We ran MACE-MPA-0 (machine-learned potential) on Y2CuAgO4 (space group P-6m2) and found that its average volume per atom is 16.6 Å^3/atom.
When In4Cd3 (space group R-3m) is calculated with PET-OMat-S (machine-learned potential) (remark: doubtful: it relaxed to a cell whose proportions differ from the given one's by over 8%), the lowest optical phonon frequency at Γ (imaginary shown as negative) is 29.84 cm^-1.
When AuSbSe (space group C2/m) (pressure: 6 GPa) is calculated with DFT-r2SCAN, the a is 11.61 Å, the unit-cell parameter b is 3.687 Å, the unit-cell parameter c is 6.797 Å, the theoretical density is 9.501 g/cc, the average nearest-neighbor distance ⟨d_NN⟩ is 2.575 Å and the shortest bond length from Sb to its first coordination sphere is 2.633 Å.
We ran DFT-r2SCAN on Gd2Pd6In (space group P-3m1) (uniaxial strain ε = +0.75% along [0001]) and found that its net spin moment is 1.60 μ_B/atom.
We ran r2SCAN+D3(BJ) on CaMgCu2Sb2 (space group P-3m1) and found that its calculated VBM–CBM gap is 0.00 eV.
When InSe2 (space group P-3m1) is calculated with DFT-HSE06, the calculated VBM–CBM gap is 0.00 eV.
We ran r2SCAN+rVV10 on Hf6WSi (space group Pm-3) and found that its average volume per atom is 19.6 Å^3/atom.
When U2RuGa8 (space group P4/mmm) (+0.8% uniaxial strain along [001]) is calculated with mBEEF (remark: not the ground state; doubtful), the largest local spin magnetic moment μ_spin is 2.056 Bohr magnetons.